Calculated properties

Compound & System & Functional & Average of the Ti–O(Ar) bond lengths [Å] & Average Ti–O$_w$ bond distance [Å] & Total number of HBs donated to the outer solvating waters & Number of solute–outer water hydrogen bonds with the solute as acceptor \\
\hline
[Ti(C$_6$H$_4$O$_2$)(H$_2$O)$_4$]⁺ cation in water & octahedral, doublet, ligand bound by 2 phenolic O; ligand, in any protonation state: catecholate & B3LYP-D4/C-PCM with 12 explicit outer waters & 2.010 & 2.101 & 8 & 4 \\